Relaxed structures from a DFT study of interstitial O near the interface of amorphous HfO2 on amorphous InGa3Zn2O8

They can include metastable forms and reference structures, such as a clean host or a free molecule. Learned potentials proposed many of the starting structures, and made any amorphous part.

A periodic cell (Ga30Hf40In10O161Zn20), relaxed in r2SCAN:
261
Lattice="11 0 0 0 11 0 0 0 25.96" pbc="T T T"
O 6.271 8.393 0.021
Ga 0.861 4.85 0.188
O 0.627 1.336 0.377
Ga 1.808 9.355 0.545
O 4.513 5.739 0.738
O 4.275 10.982 0.665
O 0.506 8.074 0.839
O 3.438 8.447 0.918
Zn 4.769 1.884 0.973
O 10.27 5.835 0.953
In 9.744 2.43 1.091
O 7.695 9.959 1.325
Zn 7.284 0.849 1.709
O 1.827 5.512 1.678
O 7.176 5.851 1.706
Zn 7.076 7.961 1.787
In 9.787 9.803 1.819
O 1.047 10.369 1.931
Ga 1.407 1.291 2.123
O 6.218 2.606 2.135
Zn 5.705 4.562 2.065
Ga 4.498 9.757 2.088
O 3.16 2.023 2.172
Ga 0.504 6.772 2.272
O 9.023 7.771 2.338
O 0.598 3.033 2.385
O 9.344 0.851 2.471
O 8.904 3.718 2.549
Ga 8.892 5.605 2.523
In 3.467 6.755 2.466
Zn 2.622 3.836 2.694
O 5.232 8.062 2.867
O 5.772 0.038 2.977
O 1.703 7.846 3.174
O 4.242 4.878 3.374
O 3.345 10.149 3.478
Zn 7.559 2.857 3.606
O 10.584 5.794 3.566
Zn 4.061 0.996 3.682
Ga 1.498 9.66 3.719
Ga 0.16 4.062 3.891
O 10.321 9.623 3.975
O 1.171 0.743 4.058
O 8.164 6.039 4.289
In 10.087 0.775 4.503
In 9.086 7.925 4.493
Ga 6.75 10.616 4.453
O 1.895 4.273 4.567
Ga 5.478 7.845 4.715
O 7.119 8.855 4.691
O 8.023 0.934 4.933
O 3.475 6.875 4.866
O 10.238 2.934 5.019
O 6.615 3.529 5.087
Ga 3.478 5.024 5.159
O 3.685 1.93 5.259
Ga 7.218 5.161 5.549
O 1.643 9.358 5.596
O 5.881 6.393 5.728
O 5.865 0.201 5.962
In 1.92 1.163 6.008
Zn 5.08 2.848 6.138
Ga 2.778 8.041 6.08
O 4.593 8.654 6.345
O 9.77 7.875 6.458
O 10.816 0.29 6.572
Zn 0.043 9.293 6.713
Ga 7.45 1.056 6.753
Ga 10.477 3.349 6.791
O 4.097 4.475 6.829
Ga 4.756 10.337 7.115
O 10.494 5.12 7.199
O 1.105 2.622 7.27
O 7.908 5.173 7.285
Zn 5.659 7.171 7.442
O 3.06 10.998 7.439
O 6.32 2.286 7.551
O 9.11 2.284 7.563
Ga 9.085 6.612 7.621
O 2.053 7.462 7.671
O 8.311 10.708 7.769
Zn 0.917 5.919 8.046
Ga 9.904 0.601 8.209
O 7.41 7.62 8.205
O 5.798 10.361 8.611
In 7.716 3.565 8.651
Ga 4.21 4.588 8.745
O 0.444 9.781 8.693
O 4.538 6.575 8.912
Ga 7.458 9.368 8.863
Ga 2.236 10.301 8.946
Zn 1.804 2.47 8.988
Zn 5.499 1.433 9.144
O 3.783 2.793 9.173
O 10.218 6.867 9.185
O 2.297 5.394 9.379
Ga 2.842 7.345 9.418
O 6.015 4.54 9.607
O 3.494 9.123 9.593
O 9.877 0.907 10.04
O 7.193 1.986 10.026
Ga 10.751 8.657 10.043
O 2.029 0.738 10.052
O 8.958 9.262 10.128
In 6.285 6.545 10.277
O 0.734 3.066 10.503
O 8.829 4.151 10.453
O 6.426 8.764 10.493
Ga 9.554 5.846 10.649
O 1.384 7.766 10.62
Ga 4.878 9.816 10.727
O 4.933 0.645 10.807
Ga 8.277 0.887 11.015
Ga 1.57 4.628 10.962
Zn 0.478 0.472 11.134
O 8.146 6.82 11.171
In 3.459 1.963 11.256
Zn 7.079 3.461 11.45
O 3.209 4.035 11.542
O 0.028 5.384 11.659
Ga 7.965 8.752 11.691
O 0.135 9.585 11.845
O 5.017 6.64 11.902
In 10.147 3.114 12.061
O 7.745 10.626 12.232
O 4.538 9.34 12.447
O 8.214 2.106 12.479
Ga 1.211 8.045 12.522
Ga 4.046 5.275 12.566
O 5.449 3.829 12.66
O 10.916 1.269 12.812
O 2.845 0.938 12.936
O 2.293 6.375 12.933
O 6.719 4.481 13.178
Zn 5.709 7.974 13.223
O 1.202 3.631 13.325
O 10.672 7.378 13.395
O 7.619 8.175 13.385
Zn 10.341 10.38 13.446
Zn 3.506 10.22 13.7
O 9.683 4.26 13.782
Hf 0.327 5.483 13.85
Hf 7.411 0.82 14.101
Hf 1.532 1.871 14.115
O 2.099 8.678 14.128
O 4.258 5.33 14.441
Zn 8.943 7.399 14.546
O 5.757 2.06 14.703
Hf 3.184 7.029 14.838
O 8.924 10.686 14.751
Hf 5.713 4.07 14.971
O 4.938 8.014 15.007
O 0.541 10.845 15.008
O 8.485 2.163 15.319
O 6.109 10.646 15.278
O 1.669 5.677 15.398
O 3.021 2.481 15.47
O 7.309 5.129 15.645
O 10.078 5.968 15.583
O 3.282 10.636 15.573
O 0.409 2.202 15.789
Hf 9.09 4.136 15.795
Hf 9.94 0.878 16.109
Hf 4.599 1.057 16.103
O 7.956 7.922 16.164
Hf 1.504 9.528 16.207
Hf 6.186 8.909 16.457
O 2.665 7.75 16.673
O 10.977 8.117 16.699
O 5.42 3.96 16.989
O 10.936 4.145 17.045
Hf 1.83 3.037 17.138
Hf 0.654 6.213 17.078
O 10.232 10.401 17.481
O 5.936 1.232 17.612
O 5.471 7.219 17.556
O 8.44 4.284 17.724
Hf 9.144 8.524 17.742
Hf 6.841 5.658 17.775
O 9.495 1.825 17.892
O 3.492 1.924 17.882
O 7.546 9.783 17.891
O 2.162 10.147 17.926
O 2.166 4.867 18.021
O 4.982 9.728 17.99
Hf 3.682 8.129 18.477
O 1.045 1.851 18.572
O 8.246 6.877 18.67
Hf 5.28 2.886 18.778
Hf 10.051 3.655 18.893
O 10.745 5.792 18.911
O 1.647 7.563 19.031
Hf 6.398 10.974 19.228
Hf 10.051 0.417 19.26
Hf 2.663 0.56 19.326
O 6.057 4.804 19.398
O 10.126 8.49 19.554
O 3.831 6.49 19.683
O 6.911 2.126 19.788
Hf 1.766 5.657 19.929
O 4.62 0.964 19.995
O 3.249 9.46 20.123
O 8.347 10.835 20.148
O 0.765 10.834 20.193
O 0.709 3.936 20.341
O 8.853 4.543 20.264
O 4.186 3.465 20.422
Hf 9.454 6.52 20.444
O 9.849 2.095 20.453
Hf 0.96 8.811 20.541
O 6.133 9.77 20.943
O 2.358 1.64 21.148
Hf 4.739 5.341 21.167
Hf 7.618 3.267 21.281
O 0.391 6.817 21.282
O 8.048 7.704 21.322
Hf 0.545 2.311 21.526
O 2.653 5.609 21.749
Hf 8.089 9.646 21.82
Hf 4.367 9.064 21.877
O 10.261 9.493 21.945
Hf 4.213 2.03 21.991
O 6.636 4.914 21.968
O 5.29 7.195 22.021
O 2.276 8.456 22.171
O 6.23 2.149 22.503
O 9.127 5.729 22.48
O 4.225 10.983 22.528
O 8.709 2.812 22.932
O 4.24 3.984 22.896
Hf 7.229 6.686 22.946
O 0.474 3.487 23.13
Hf 1.623 6.774 23.081
O 0.42 0.945 23.232
O 7.177 8.719 23.495
O 8.655 10.774 23.505
Hf 10.653 10.166 23.754
Hf 9.657 4.381 23.863
O 3.167 1.731 24.031
O 0.317 8.214 23.976
O 4.271 8.934 24.026
Hf 7.109 2.204 24.4
O 3.093 6.363 24.413
O 0.303 5.797 24.516
O 5.785 5.965 24.465
Hf 3.919 10.875 24.56
O 6.066 0.32 24.701
Hf 1.266 2.185 24.662
O 8.454 6.615 24.745
Hf 4.136 4.481 24.782
O 8.02 3.946 25.038
O 1.915 10.3 24.951
Hf 7.485 9.955 25.155
O 5.424 3.008 25.401
Hf 10.181 7.36 25.399
Hf 4.624 7.456 25.357
O 10.665 3.501 25.526
O 2.324 3.829 25.477
O 9.592 9.423 25.515
Zn 7.197 5.492 25.804
O 8.21 1.295 25.892

A periodic cell (Ga30Hf40In10O161Zn20), relaxed in r2SCAN:
261
Lattice="11 0 0 0 11 0 0 0 25.96" pbc="T T T"
O 6.277 8.409 0.006
Ga 0.87 4.84 0.184
O 0.624 1.32 0.376
Ga 1.807 9.356 0.557
O 4.511 5.741 0.74
O 4.288 10.985 0.661
O 0.506 8.075 0.84
O 10.277 5.833 0.938
O 3.441 8.458 0.915
Zn 4.777 1.885 0.986
In 9.734 2.442 1.087
O 7.706 9.967 1.311
Zn 7.288 0.854 1.71
O 1.828 5.517 1.668
O 7.173 5.859 1.708
Zn 7.078 7.975 1.773
In 9.791 9.812 1.819
O 1.043 10.371 1.943
Ga 1.399 1.296 2.125
O 6.235 2.615 2.13
Zn 5.715 4.566 2.099
Ga 4.502 9.776 2.096
O 3.154 2.025 2.165
Ga 0.507 6.778 2.268
O 9.019 7.781 2.334
O 0.588 3.039 2.366
O 9.337 0.866 2.469
Ga 8.885 5.627 2.534
In 3.465 6.768 2.459
O 8.912 3.736 2.556
Zn 2.615 3.839 2.682
O 5.235 8.083 2.851
O 5.768 0.063 2.98
O 1.706 7.861 3.159
O 4.22 4.892 3.36
O 3.343 10.169 3.485
Zn 7.568 2.867 3.625
O 10.581 5.81 3.555
Zn 4.051 1.016 3.698
Ga 1.5 9.673 3.73
Ga 0.132 4.071 3.864
O 10.288 9.653 3.983
O 1.159 0.773 4.06
O 8.167 6.065 4.293
In 10.07 0.8 4.509
O 1.867 4.273 4.547
In 9.039 7.967 4.488
Ga 6.74 10.681 4.477
Ga 5.45 7.898 4.705
O 7.094 8.915 4.692
O 3.478 6.899 4.845
O 8.005 1.017 4.936
O 10.213 2.975 5.021
O 6.552 3.623 5.02
Ga 3.435 5.05 5.133
O 3.664 2.022 5.228
Ga 7.206 5.206 5.563
O 1.587 9.324 5.585
O 5.917 6.486 5.747
O 5.854 0.273 5.973
In 1.881 1.325 5.993
Zn 5.047 2.948 6.124
Ga 2.736 8.029 6.075
O 4.538 8.716 6.298
O 9.693 7.932 6.463
O 10.813 0.365 6.569
Zn 10.98 9.351 6.674
Ga 7.45 1.164 6.783
Ga 10.383 3.416 6.793
O 4.036 4.575 6.814
Ga 4.7 10.402 7.071
O 1.036 2.735 7.29
O 7.965 5.163 7.265
O 10.536 5.177 7.253
O 3.001 0.071 7.355
Zn 5.615 7.288 7.421
O 6.278 2.394 7.502
O 9.065 2.323 7.57
Ga 9.123 6.601 7.595
O 2.003 7.423 7.65
O 8.308 10.757 7.755
Ga 9.901 0.656 8.235
Zn 1.008 5.81 8.152
O 7.384 7.622 8.294
O 5.737 10.315 8.568
Ga 4.202 4.72 8.736
O 0.337 9.84 8.66
In 7.657 3.631 8.774
Ga 7.428 9.439 8.819
Ga 2.14 10.401 8.848
O 4.503 6.745 8.893
Zn 1.761 2.692 8.986
Zn 5.431 1.564 9.089
O 3.757 2.918 9.092
O 10.147 6.941 9.202
Ga 2.787 7.434 9.396
O 5.98 4.723 9.474
O 3.378 9.216 9.506
O 2.365 5.492 9.554
O 7.179 1.922 9.831
O 1.909 0.823 9.94
Ga 10.681 8.709 10.024
O 9.928 1.034 10.082
In 6.318 6.681 10.149
O 8.889 9.323 10.148
O 8.995 4.127 10.39
O 6.396 8.845 10.493
O 4.767 0.704 10.645
Ga 9.693 5.789 10.585
O 1.301 7.838 10.582
Ga 4.803 9.899 10.582
O 1.258 3.196 10.768
Ga 8.262 1.183 10.992
In 3.347 2.085 11.13
Zn 0.508 0.432 11.162
O 8.251 6.773 11.318
Ga 1.935 4.903 11.41
O 3.615 4.1 11.664
O 0.039 5.32 11.698
Ga 7.842 9.159 11.697
O 0.054 9.608 11.831
O 5.279 6.573 11.922
In 10.49 3.07 12.013
O 7.51 10.944 12.152
O 4.397 9.331 12.287
O 8.499 2.21 12.511
Ga 1.141 8.063 12.482
Zn 7.895 4.086 12.607
Ga 4.916 4.948 12.57
O 8.182 6.017 12.593
O 2.119 6.366 12.783
O 3.02 1.101 12.915
O 0.193 1.25 12.914
Zn 5.643 8.088 13.119
O 6.131 3.766 13.24
O 7.522 8.501 13.319
O 1.27 3.756 13.363
O 10.622 7.44 13.427
Zn 10.368 10.409 13.455
Zn 3.425 10.279 13.55
O 9.649 4.154 13.799
Hf 0.185 5.532 13.863
O 2.134 8.65 14.03
Hf 7.375 0.901 14.083
Hf 1.826 2.051 14.156
O 4.261 5.259 14.327
Zn 8.814 7.432 14.282
Hf 3.159 6.911 14.648
O 8.854 10.752 14.639
O 4.926 7.903 14.91
O 5.689 1.853 14.978
O 0.284 10.472 15.139
O 6.177 10.471 15.225
O 8.514 2.148 15.341
Hf 5.299 3.801 15.252
O 1.616 5.708 15.307
O 3.048 10.84 15.382
O 3.176 2.897 15.496
O 10.019 5.892 15.612
O 7.084 4.886 15.696
O 0.691 1.889 15.826
Hf 8.958 4.115 15.826
O 8.053 7.865 16.047
Hf 9.963 0.8 16.071
Hf 1.565 9.393 16.139
Hf 4.734 0.539 16.295
Hf 6.222 8.704 16.328
O 2.727 7.638 16.571
O 0.008 8.045 16.788
O 10.959 3.996 16.981
Hf 0.633 6.12 17.038
Hf 1.894 2.947 17.19
O 5.281 3.98 17.252
O 4.778 9.737 17.476
O 9.949 10.352 17.51
O 5.508 7.159 17.577
O 6.064 1.147 17.709
Hf 9.11 8.425 17.738
O 3.527 1.736 17.85
O 8.437 4.234 17.768
O 9.597 1.811 17.861
Hf 6.786 5.514 17.868
O 2.124 10.069 17.885
O 2.159 4.811 17.985
O 7.375 9.537 17.975
Hf 3.689 8.04 18.393
O 1.086 1.746 18.649
O 8.221 6.775 18.674
Hf 5.287 2.738 18.884
Hf 10.104 3.602 18.887
O 10.763 5.714 18.886
O 1.706 7.506 19.025
Hf 10.174 0.411 19.223
Hf 2.713 0.436 19.331
Hf 6.569 10.953 19.312
O 6.18 4.635 19.565
O 3.874 6.363 19.621
O 10.125 8.37 19.552
O 6.985 2.037 19.859
Hf 1.811 5.604 19.905
O 4.682 0.897 20
O 3.463 9.392 20.008
O 8.469 10.774 20.129
O 0.832 10.706 20.184
O 0.777 3.882 20.318
O 8.921 4.476 20.292
O 9.918 2.043 20.449
Hf 9.458 6.458 20.439
O 4.163 3.404 20.454
Hf 0.919 8.709 20.521
O 6.214 9.756 20.968
O 2.394 1.537 21.146
Hf 4.745 5.298 21.203
Hf 7.598 3.298 21.291
O 0.405 6.736 21.277
O 8.075 7.662 21.329
Hf 0.601 2.274 21.515
O 2.682 5.589 21.738
Hf 8.165 9.603 21.831
Hf 4.417 9.034 21.85
Hf 4.212 1.991 22.039
O 5.306 7.171 21.997
O 10.308 9.424 21.957
O 6.628 4.903 22.061
O 2.317 8.419 22.085
O 6.22 2.143 22.516
O 9.131 5.706 22.497
O 4.254 10.944 22.529
O 8.7 2.801 22.925
O 4.231 3.963 22.921
Hf 7.25 6.677 22.969
O 0.496 3.455 23.12
Hf 1.656 6.757 23.071
O 0.452 0.922 23.227
O 7.197 8.719 23.485
O 8.712 10.747 23.496
Hf 9.682 4.342 23.848
Hf 10.708 10.141 23.762
O 3.183 1.694 24.027
O 0.384 8.197 23.983
O 4.268 8.9 24.012
Hf 7.107 2.208 24.404
O 3.109 6.349 24.408
O 0.321 5.776 24.497
O 5.797 5.968 24.482
Hf 3.939 10.836 24.561
O 6.083 0.307 24.688
Hf 1.28 2.163 24.668
Hf 4.147 4.482 24.806
O 8.458 6.643 24.759
O 8.049 3.94 25.047
O 1.919 10.292 24.954
Hf 7.516 9.96 25.145
O 5.434 3.004 25.407
Hf 10.207 7.343 25.389
Hf 4.637 7.453 25.37
O 10.684 3.485 25.52
O 2.337 3.809 25.482
O 9.627 9.413 25.507
Zn 7.223 5.485 25.81
O 8.218 1.286 25.878

A periodic cell (Ga30Hf40In10O161Zn20, charge +1, net moment 1 μB), relaxed in r2SCAN:
261
Lattice="11 0 0 0 11 0 0 0 25.96" pbc="T T T"
O 6.321 8.367 0.005
Ga 0.879 4.835 0.211
O 0.631 1.312 0.365
Ga 1.824 9.334 0.551
O 4.521 5.731 0.73
O 4.281 10.981 0.653
O 0.602 7.982 0.786
O 3.469 8.452 0.91
Zn 4.762 1.881 0.997
O 10.276 5.813 0.953
In 9.721 2.44 1.09
O 7.688 9.95 1.342
Zn 7.275 0.85 1.733
O 1.839 5.489 1.701
O 7.183 5.866 1.717
Zn 7.085 7.964 1.803
In 9.776 9.82 1.843
O 1.019 10.342 1.922
Ga 1.391 1.286 2.121
O 6.215 2.614 2.143
Zn 5.717 4.569 2.098
Ga 4.5 9.77 2.095
O 3.148 2.015 2.177
Ga 0.507 6.76 2.279
O 9.058 7.773 2.33
O 0.575 3.025 2.372
O 9.326 0.865 2.47
Ga 8.893 5.596 2.544
In 3.464 6.761 2.471
O 8.876 3.714 2.553
Zn 2.639 3.827 2.708
O 5.228 8.073 2.86
O 5.759 0.054 2.985
O 1.697 7.856 3.163
O 4.242 4.896 3.38
O 3.33 10.163 3.467
Zn 7.544 2.858 3.641
O 10.586 5.783 3.567
Zn 4.042 1.004 3.711
Ga 1.49 9.666 3.723
Ga 0.165 4.056 3.887
O 1.161 0.756 4.047
O 10.291 9.648 3.989
O 8.166 6.046 4.3
In 10.073 0.803 4.502
In 9.056 7.947 4.49
Ga 6.739 10.651 4.471
O 1.898 4.248 4.566
Ga 5.45 7.884 4.712
O 7.1 8.886 4.68
O 8.007 0.983 4.933
O 3.453 6.89 4.867
O 10.215 2.964 5.023
O 6.585 3.555 5.106
Ga 3.46 5.044 5.168
O 3.677 1.964 5.274
Ga 7.196 5.186 5.561
O 1.605 9.347 5.583
O 5.88 6.439 5.721
O 5.862 0.241 5.976
In 1.885 1.251 6.008
Ga 2.735 8.037 6.091
Zn 5.045 2.902 6.189
O 4.552 8.694 6.323
O 10.793 0.343 6.545
O 9.708 7.92 6.461
Zn 10.995 9.335 6.667
Ga 7.451 1.117 6.766
Ga 10.408 3.4 6.795
O 4.069 4.54 6.847
Ga 4.713 10.383 7.093
O 10.482 5.161 7.245
O 1.032 2.67 7.29
O 7.888 5.192 7.3
O 3.008 0.024 7.396
Zn 5.602 7.223 7.416
O 6.301 2.318 7.58
O 9.07 2.32 7.59
Ga 9.072 6.624 7.606
O 1.987 7.474 7.675
O 8.298 10.767 7.8
Ga 9.925 0.626 8.221
Zn 0.882 5.905 8.199
O 7.358 7.653 8.234
O 5.748 10.391 8.598
In 7.653 3.602 8.71
O 0.346 9.886 8.658
Ga 4.168 4.663 8.792
O 4.503 6.659 8.9
Ga 7.411 9.427 8.855
Ga 2.172 10.365 8.907
Zn 1.736 2.659 9
Zn 5.47 1.466 9.149
O 3.743 2.846 9.089
O 10.151 6.919 9.186
Ga 2.792 7.406 9.408
O 2.286 5.494 9.523
O 5.97 4.616 9.609
O 3.423 9.184 9.576
O 1.954 0.805 9.991
Ga 10.67 8.721 9.985
O 9.896 1.04 10.066
O 7.143 2.031 10.104
O 8.905 9.363 10.141
In 6.317 6.646 10.162
O 8.771 4.18 10.507
O 6.39 8.838 10.497
O 1.282 7.886 10.561
O 1.032 3.186 10.698
Ga 9.511 5.891 10.655
Ga 4.824 9.87 10.69
O 4.832 0.689 10.778
Ga 8.278 0.902 11.002
In 3.375 2.072 11.143
Zn 0.495 0.51 11.163
O 8.128 6.891 11.191
Ga 1.778 4.846 11.334
O 3.509 4.144 11.472
Zn 7.081 3.388 11.636
O 10.936 5.375 11.661
Ga 7.917 8.801 11.706
O 0.074 9.673 11.843
In 10.22 3.143 11.933
O 5.194 6.641 11.912
O 7.649 10.677 12.216
O 4.454 9.357 12.412
O 8.338 2.083 12.507
Ga 4.71 5.028 12.484
Ga 1.118 8.121 12.461
O 2.068 6.432 12.765
O 2.892 1.12 12.922
O 0.044 1.357 12.875
O 5.837 3.696 13.024
O 1.396 3.854 13.233
Zn 5.679 8.06 13.198
O 10.575 7.48 13.398
O 7.583 8.249 13.417
Zn 10.336 10.43 13.446
Zn 3.404 10.336 13.575
O 9.842 4.116 13.796
Hf 0.251 5.585 13.813
Hf 1.621 2.122 14.041
O 2.091 8.698 14.044
Hf 7.404 0.822 14.071
O 4.119 5.261 14.241
Zn 8.978 7.535 14.548
Hf 3.129 6.961 14.633
O 8.868 10.651 14.71
O 5.67 1.784 14.88
O 7.574 4.877 14.887
O 4.91 7.875 14.976
Hf 5.003 3.667 15.112
O 0.364 10.644 15.108
O 8.517 2.087 15.302
O 1.642 5.718 15.319
O 6.199 10.421 15.264
O 3.105 2.889 15.44
O 3.094 10.808 15.434
O 6.576 5.359 15.618
O 10.105 5.923 15.579
O 0.502 2.123 15.754
Hf 9.35 3.946 15.785
Hf 9.941 0.786 16.077
Hf 1.57 9.462 16.127
O 8.021 7.79 16.212
Hf 4.78 0.506 16.305
Hf 6.205 8.688 16.384
O 2.649 7.659 16.583
O 10.955 8.138 16.752
Hf 0.688 6.252 17.04
O 5.37 3.886 17.063
O 0.024 4.107 17.051
Hf 1.877 2.996 17.185
O 8.383 4.385 17.479
O 4.769 9.742 17.507
O 5.45 7.191 17.636
O 9.947 10.417 17.564
O 6.071 1.15 17.725
O 3.522 1.789 17.84
O 9.574 1.936 17.829
Hf 9.101 8.496 17.829
Hf 6.814 5.645 17.929
O 2.126 10.094 17.895
O 2.202 4.826 18.014
O 7.367 9.587 18.021
Hf 3.637 8.095 18.414
O 1.061 1.761 18.593
Hf 5.285 2.782 18.831
O 8.182 6.86 18.77
Hf 10.056 3.707 18.891
O 10.732 5.787 18.863
O 1.651 7.54 19.002
Hf 10.164 0.53 19.235
Hf 2.701 0.481 19.332
Hf 6.573 0.003 19.365
O 6.032 4.73 19.463
O 10.119 8.4 19.598
O 3.813 6.452 19.68
O 6.973 2.107 19.856
Hf 1.789 5.649 19.913
O 4.676 0.922 19.996
O 3.405 9.435 20.034
O 8.751 4.543 20.127
O 0.797 10.767 20.176
O 8.485 10.835 20.171
O 0.701 3.929 20.284
O 4.175 3.411 20.439
O 9.858 2.154 20.473
Hf 9.462 6.475 20.458
Hf 0.917 8.764 20.555
O 6.228 9.776 21.008
O 2.366 1.611 21.129
Hf 4.723 5.301 21.192
Hf 7.661 3.271 21.346
O 0.408 6.767 21.283
O 8.112 7.678 21.37
Hf 0.574 2.336 21.549
O 2.648 5.555 21.745
Hf 4.409 9.036 21.863
Hf 8.19 9.62 21.869
Hf 4.216 2.006 22.025
O 6.625 4.886 21.997
O 5.325 7.171 22.006
O 10.34 9.462 21.977
O 2.319 8.415 22.103
O 9.122 5.59 22.396
O 6.238 2.141 22.512
O 4.221 10.952 22.513
O 4.243 3.967 22.913
Hf 7.25 6.649 22.946
O 8.71 2.799 23.001
O 0.488 3.5 23.135
Hf 1.653 6.745 23.085
O 0.45 0.945 23.222
O 7.277 8.678 23.531
O 8.733 10.748 23.532
Hf 10.734 10.152 23.798
Hf 9.638 4.401 23.934
O 3.176 1.701 24.022
O 0.352 8.183 23.973
O 4.3 8.908 24.009
Hf 7.102 2.178 24.428
O 3.133 6.354 24.394
O 0.334 5.776 24.52
O 5.824 5.953 24.474
Hf 3.932 10.845 24.554
O 6.075 0.282 24.67
Hf 1.276 2.185 24.669
O 8.551 6.442 24.679
Hf 4.154 4.475 24.806
O 1.909 10.264 24.937
O 8.039 3.879 25.14
Hf 7.52 9.961 25.177
O 5.42 2.981 25.405
Hf 10.213 7.343 25.409
Hf 4.659 7.448 25.369
O 10.689 3.482 25.535
O 2.344 3.817 25.486
O 9.635 9.39 25.547
Zn 7.213 5.466 25.826
O 8.201 1.227 25.891
